First-principles data

HfF₂I₂ (Cmmm)
functional: DFT (LDA)
directionally averaged hole effective mass (harmonic mean): 0.731 m_0

C40 CrSi₂
functional: DFT-r2SCAN
directionally averaged hole effective mass (harmonic mean): 1.145 m_0
expt.: hole mass 5 m_e (C40, density-of-states, approximate)

SiO₂ (P6₂22)
functional: DFT-PBEsol
remark: doubtful
directionally averaged hole effective mass (harmonic mean): 2.683 m_0

MgCd₂ZnTe₄ (P3m1)
functional: DFT-r2SCAN
directionally averaged hole effective mass (harmonic mean): 0.303 m_0